Simulation summary

RPBE//r2SCAN+rVV10 run on α-cristobalite SiO2(101) with 4.9 single silanols per nm², etch step (*O)2SiF2 + HCl(g) + NH3(g) → (*O)SiClF2 + *OH + NH3(g) (HCl breaking the Si-O back bond, with NH3 as the proton's relay; once the site has reacted with 1 HF), 1.63 nm² cell (remark: not checked against measurements; a better way to the gas may need less) finished: desorption energy of the gas-phase product = 0.34 eV